DFT results

With r2SCAN+rVV10, we obtain for the reaction Si-O + HF → Si-F + H-O of one molecule with one Si-O bond in amorphous-phase Al₂SiO₅ (at one 1.7 Å bond picked as typical, with the attacked Si bonded to 4 O, and the leaving O to 2 Si and 1 Al at angles of 92° and 139° to the bond, in the product) (remark: a learned potential made the glass; other bonds change too) a Bader charge of the attacked Si of 3.24 e, a Bader charge of the leaving O of -1.53 e, a Bader charge of the molecule's F of -0.88 e and a Bader charge of the transferred H of 0.68 e. Calculations on the reaction Si-N + H2 → Si-H + H-N of one molecule with one Si-N bond in a-SiCN:H (39 at.% H, Si₃₆N₂₂C₂₈H₅₄) (at one 1.77 Å bond picked for a low product, with the attacked Si bonded to 1 H, 1 N and 2 C, and the leaving N to 1 H and 2 Si at angles of 114° and 121° to the bond, with the molecule beside it, before it reacts) with r2SCAN+rVV10 (remark: the glass is a bond-switching model) yield a Bader charge of the attacked Si of 2.84 e, a Bader charge of the leaving N of -1.95 e, a Bader charge of the molecule's attacking H of -0.02 e and a Bader charge of the transferred H of 0.01 e. Calculations on the reaction Si-C + NH3 → Si-NH2 + H-C of one molecule with one Si-C bond in Si₃₂C₁₆O₄₈H₃₂ model of organosilicate glass (SiCOH) in which one bridge in four is CH₂ (at one 1.84 Å bond picked for a low product, with the attacked Si bonded to 3 O and 1 C, and the leaving C to 2 H and 2 Si at angles of 106°, 111° and 117° to the bond, in the product) with r2SCAN+rVV10 (remark: the glass is a bond-switching model) yield a Bader charge of the attacked Si of 3.22 e, a Bader charge of the leaving C of -0.81 e, a Bader charge of the molecule's N of -1.61 e and a Bader charge of the transferred H of 0.06 e. With r2SCAN+rVV10, we obtain for the reaction Si-H + HBr → Si-Br + H2 of one molecule with one Si-H bond in hydrogenated amorphous silicon nitride (a-SiN:H, 20 at.% H, Si₄₄N₆₂H₂₆ supercell) (at one 1.48 Å bond picked as typical, with the attacked Si bonded to 2 H and 2 N, and the leaving H to 1 Si, at the transition state) (remark: the glass is a bond-switching model; other bonds change too) a Bader charge of the attacked Si of 2.88 e, a Bader charge of the leaving H of -0.34 e, a Bader charge of the molecule's Br of -0.57 e and a Bader charge of the transferred H of 0.20 e. Calculations on the reaction Si-CH3 + NH3 → Si-NH2 + CH4 of one molecule with one Si-CH3 bond in low-k organosilicate glass (SiCOH) with a 2:3 CH3:Si ratio (Si₂₇C₁₈O₄₅H₅₄ supercell) (at one 1.83 Å bond picked for a low product, with the attacked Si bonded to 3 O and 1 C, and the leaving C to 3 H and 1 Si at angles of 110°, 111° and 113° to the bond, with the molecule beside it, before it reacts) with r2SCAN+rVV10 (remark: the glass is a bond-switching model) yield a Bader charge of the attacked Si of 3.15 e, a Bader charge of the leaving C of -0.78 e, a Bader charge of the molecule's N of -1.19 e and a Bader charge of the transferred H of 0.41 e. With r2SCAN+rVV10, we obtain for the reaction Si-O + HF → Si-F + H-O of one molecule with one Si-O bond in B- and P-doped silica glass with B:P:Si = 3:2:14 (simulated as Si₂₈B₆P₄O₇₅) (post-reaction structure for a 1.62 Å scissile bond chosen as representative, where the attacked silicon had 4 O ligands and the leaving oxygen bound 2 Si at 143° to the bond) (remark: the glass is a bond-switching model) a Bader charge of the attacked Si of 3.27 e, a Bader charge of the leaving O of -1.47 e, a Bader charge of the molecule's F of -0.86 e and a Bader charge of the transferred H of 0.66 e. Calculations on the reaction Si-O + H2 → Si-H + H-O of one molecule with one Si-O bond in amorphous SiO₂ containing one OH for every six silicon atoms (simulated as Si₃₆O₇₅H₆) (at one 1.63 Å bond picked for a low product, with the attacked Si bonded to 4 O, and the leaving O to 2 Si at an angle of 125° to the bond, before the molecule comes) with r2SCAN+rVV10 (remark: the glass is a bond-switching model) yield a Bader charge of the attacked Si of 3.26 e and a Bader charge of the leaving O of -1.64 e. With r2SCAN+rVV10, we obtain for the reaction Si-O + H2O → Si-OH + H-O of one molecule with one Si-O bond in amorphous-phase La₂Si₂O₇ (at one 1.62 Å bond picked for a low product, with the attacked Si bonded to 4 O, and the leaving O to 1 Si and 2 La at angles of 100° and 145° to the bond, in the product) (remark: a learned potential made the glass; other bonds change too) a Bader charge of the attacked Si of 3.23 e, a Bader charge of the leaving O of -1.37 e, a Bader charge of the molecule's O of -1.51 e and a Bader charge of the transferred H of 0.64 e. Calculations on the reaction Si-O + NH3 → Si-NH2 + H-O of one molecule with one Si-O bond in amorphous SiOCN containing 11 atomic percent hydrogen (modeled as Si₄₀O₄₀N₁₈C₁₀H₁₄) (at one 1.62 Å bond picked as typical, with the attacked Si bonded to 3 O and 1 N, and the leaving O to 2 Si at an angle of 120° to the bond, before the molecule comes) with r2SCAN+rVV10 (remark: the glass is a bond-switching model) yield a Bader charge of the attacked Si of 3.21 e and a Bader charge of the leaving O of -1.64 e. With r2SCAN+rVV10, we obtain for the reaction Si-N + NH3 → Si-NH2 + H-N of one molecule with one Si-N bond in amorphous Si2N2O (at one 1.79 Å bond picked for a low transition state, with the attacked Si bonded to 4 N, and the leaving N to 3 Si at angles of 93° and 156° to the bond, with the molecule beside it, before it reacts) (remark: a learned potential made the glass) a Bader charge of the attacked Si of 3.11 e, a Bader charge of the leaving N of -2.30 e, a Bader charge of the molecule's N of -1.41 e and a Bader charge of the transferred H of 0.48 e. With r2SCAN+rVV10, we obtain for the reaction Si-N + HF → Si-F + H-N of one molecule with one Si-N bond in hydrogenated amorphous silicon carbonitride (SiCN:H) with 21% H (modelled as Si46N32C26H28) (at one 1.79 Å bond picked as typical, with the attacked Si bonded to 3 N and 1 C, and the leaving N to 3 Si at angles of 116° and 120° to the bond, in the product) (remark: the glass is a bond-switching model; the attacked bond doesn't fully break) a Bader charge of the attacked Si of 3.04 e, a Bader charge of the leaving N of -2.04 e, a Bader charge of the molecule's F of -0.88 e and a Bader charge of the transferred H of 0.46 e. Calculations on the reaction Si-Si + H2O → Si-OH + H-Si of one molecule with one Si-Si bond in Si₄₀C₄₄H₆₀ model of a-SiC:H at 42 at% H (at one 2.4 Å bond picked as typical, with the attacked Si bonded to 1 H, 1 C and 2 Si, and the leaving Si to 3 C and 1 Si at angles of 89°, 111° and 119° to the bond, at the transition state) with r2SCAN+rVV10 (remark: the glass is a bond-switching model) yield a Bader charge of the attacked Si of 1.56 e, a Bader charge of the leaving Si of 1.80 e, a Bader charge of the molecule's O of -1.42 e and a Bader charge of the transferred H of 0.59 e. With r2SCAN+rVV10, we obtain for the reaction Si-O + HCl → Si-Cl + H-O of one molecule with one Si-O bond in OSG (SiCOH) with one methyl group per three Si atoms (modeled as Si₃₀C₁₀O₅₅H₃₀) (pre-reaction complex at a representative 1.62 Å Si–O bond, attacked Si coordinated by 4 O, leaving O by 2 Si at 137° to that bond) (remark: the glass is a bond-switching model) a Bader charge of the attacked Si of 3.27 e, a Bader charge of the leaving O of -1.64 e, a Bader charge of the molecule's Cl of -0.38 e and a Bader charge of the transferred H of 0.36 e. Calculations on the reaction Si-C + NH3 → Si-NH2 + H-C of one molecule with one Si-C bond in amorphous SiBCN containing 8 atomic percent hydrogen (modeled as Si₂₈B₂₄N₅₄C₈H₁₀) (unreacted host alone, ahead of attack on Si (linked to 2 N, 2 C) with C leaving (linked to 2 B, 2 Si, at 81°/104°/132° to the bond), for one representative linkage of 1.81 Å) with r2SCAN+rVV10 (remark: the glass is a bond-switching model) yield a Bader charge of the attacked Si of 2.94 e and a Bader charge of the leaving C of -2.72 e. Calculations on the reaction Si-N + H2S → Si-SH + H-N of one molecule with one Si-N bond in amorphous Si3N4 (at one 1.82 Å bond picked for a low transition state, with the attacked Si bonded to 4 N, and the leaving N to 3 Si at angles of 90° and 134° to the bond, in the product) with r2SCAN+rVV10 (remark: a learned potential made the glass; other bonds change too) yield a Bader charge of the attacked Si of 3.00 e, a Bader charge of the leaving N of -1.93 e, a Bader charge of the molecule's S of -0.70 e and a Bader charge of the transferred H of 0.40 e. Calculations on the reaction Si-C + NH3 → Si-NH2 + H-C of one molecule with one Si-C bond in amorphous silicon oxycarbide with 9% C and no H (modelled as Si42C10O64) (at one 1.89 Å bond picked as typical, with the attacked Si bonded to 2 O and 2 C, and the leaving C to 4 Si at angles of 84°, 103° and 112° to the bond, in the product) with r2SCAN+rVV10 (remark: the glass is a bond-switching model; other bonds change too) yield a Bader charge of the attacked Si of 3.08 e, a Bader charge of the leaving C of -2.02 e, a Bader charge of the molecule's N of -1.76 e and a Bader charge of the transferred H of 0.07 e. Calculations on the reaction Si-O + H2O → Si-OH + H-O of one molecule with one Si-O bond in amorphous-phase Y₂Si₂O₇ (at one 1.57 Å bond picked for a low transition state, with the attacked Si bonded to 4 O, and the leaving O to 1 Si and 1 Y at an angle of 139° to the bond, with the molecule beside it, before it reacts) with r2SCAN+rVV10 (remark: a learned potential made the glass; other bonds change too) yield a Bader charge of the attacked Si of 3.22 e, a Bader charge of the leaving O of -1.56 e, a Bader charge of the molecule's O of -1.33 e and a Bader charge of the transferred H of 0.67 e. Calculations on the reaction Si-H + HF → Si-F + H2 of one molecule with one Si-H bond in silicon-rich hydrogenated amorphous silicon nitride (SiN:H) with 13% H (modelled as Si52N56H16) (at one 1.49 Å bond picked for a low transition state, with the attacked Si bonded to 1 H, 2 N and 1 Si, and the leaving H to 1 Si, in the product) with r2SCAN+rVV10 (remark: the glass is a bond-switching model) yield a Bader charge of the attacked Si of 2.35 e and a Bader charge of the molecule's F of -0.86 e. Calculations on the reaction Si-O + H2O → Si-OH + H-O of one molecule with one Si-O bond in amorphous SiO2 (at one 1.61 Å bond picked for a low transition state, with the attacked Si bonded to 4 O, and the leaving O to 2 Si at an angle of 132° to the bond, at the transition state) with r2SCAN+rVV10 (remark: a learned potential made the glass; a higher saddle may lie on the way) yield a Bader charge of the attacked Si of 3.26 e, a Bader charge of the leaving O of -1.55 e, a Bader charge of the molecule's O of -1.41 e and a Bader charge of the transferred H of 0.66 e. Calculations on the reaction Si-Si + NH3 → Si-NH2 + H-Si of one molecule with one Si-Si bond in amorphous hydrogenated silicon with 10 at.% hydrogen content (simulated as H₁₂Si₁₀₈) (at one 2.48 Å bond picked for a low transition state, with the attacked Si bonded to 1 H and 3 Si, and the leaving Si to 4 Si at angles of 101°, 118° and 126° to the bond, with the molecule beside it, before it reacts) with r2SCAN+rVV10 (remark: a learned potential made the glass; other bonds change too) yield a Bader charge of the attacked Si of 0.62 e, a Bader charge of the leaving Si of -0.05 e, a Bader charge of the molecule's N of -1.41 e and a Bader charge of the transferred H of 0.47 e. With r2SCAN+rVV10, we obtain for the reaction Si-O + HF → Si-F + H-O of one molecule with one Si-O bond in fluorosilicate glass (SiOF) with 7 atomic percent fluorine (model composition Si₃₆F₈O₆₈) (at one 1.63 Å bond picked for a low product, with the attacked Si bonded to 4 O, and the leaving O to 2 Si at an angle of 123° to the bond, before the molecule comes) (remark: the glass is a bond-switching model) a Bader charge of the attacked Si of 3.26 e and a Bader charge of the leaving O of -1.63 e. Calculations on the reaction Si-CH3 + HF → Si-F + CH4 of one molecule with one Si-CH3 bond in OSG network (SiCOH) of composition Si₂₂C₂₂O₃₃H₆₆ with as many CH3 groups as silicon atoms (activated complex formed at one 1.84 Å bond taken as typical, where the attacked silicon bonds to 3 O and 1 C and the departing carbon to 3 H and 1 Si, making angles of 109°, 111° and 113° with the bond) with r2SCAN+rVV10 (remark: the glass is a bond-switching model) yield a Bader charge of the attacked Si of 3.19 e, a Bader charge of the leaving C of -0.73 e, a Bader charge of the molecule's F of -0.80 e and a Bader charge of the transferred H of 0.44 e. With r2SCAN+rVV10, we obtain for the reaction Si-O + H2O → Si-OH + H-O of one molecule with one Si-O bond in amorphous Si₄₄O₆₆ cell representing SiOₓ at x = 1.5 (at one 1.63 Å bond picked for a low product, with the attacked Si bonded to 4 O, and the leaving O to 2 Si at an angle of 153° to the bond, with the molecule beside it, before it reacts) (remark: the glass is a bond-switching model) a Bader charge of the attacked Si of 3.26 e, a Bader charge of the leaving O of -1.64 e, a Bader charge of the molecule's O of -1.27 e and a Bader charge of the transferred H of 0.63 e. With r2SCAN+rVV10, we obtain for the reaction Si-N + HF → Si-F + H-N of one molecule with one Si-N bond in amorphous-phase Si₄O₅N₂ (at one 1.73 Å bond picked as typical, with the attacked Si bonded to 2 O and 2 N, and the leaving N to 3 Si at angles of 107° and 129° to the bond, before the molecule comes) (remark: a learned potential made the glass) a Bader charge of the attacked Si of 3.18 e and a Bader charge of the leaving N of -2.31 e. With r2SCAN+rVV10, we obtain for the reaction Si-O + HF → Si-F + H-O of one molecule with one Si-O bond in amorphous-phase Zn₂SiO₄ (at one 1.64 Å bond picked for a low transition state, with the attacked Si bonded to 4 O, and the leaving O to 1 Si and 2 Zn at angles of 108° and 125° to the bond, in the product) (remark: a learned potential made the glass; other bonds change too) a Bader charge of the attacked Si of 3.23 e, a Bader charge of the leaving O of -1.26 e, a Bader charge of the molecule's F of -0.87 e and a Bader charge of the transferred H of 0.63 e.